formula & case & method & remark & result \\
\hline
gas-phase reaction CoCp(CO)(OH2) → CoCp(OH2) + CO & - & PBE0-D3(BJ) & a ground state's spin is unsure & Co-C distance to the leaving ligand in the reactant 1.779 Å; total Wiberg-Mayer bond order to the leaving ligand 0.97; relaxed force constant of the bond that breaks 280 N/m; Bader charge on the leaving ligand in the reactant -0.29 e; electronic dissociation energy to unrelaxed fragments 201 kJ/mol \\
gas-phase reaction Co(CF3)(CO)4 → Co(CO)4 + CF3 & - & PBE0-D3(BJ) & - & Co-C distance to the leaving ligand in the reactant 1.972 Å; total Wiberg-Mayer bond order to the leaving ligand 0.55; relaxed force constant of the bond that breaks 190 N/m; Bader charge on the leaving ligand in the reactant -0.36 e; electronic dissociation energy to unrelaxed fragments 233 kJ/mol \\
gas-phase reaction Co(C2Me2)(CO)2(NO) → Co(CO)2(NO) + butyne & C2Me2: 2-butyne, butyne: 2-butyne & PBE0-D3(BJ) & - & Co-C distance to the leaving ligand in the reactant 2.127 Å; total Wiberg-Mayer bond order to the leaving ligand 0.46; Bader charge on the leaving ligand in the reactant 0.00 e; electronic dissociation energy to unrelaxed fragments 146 kJ/mol \\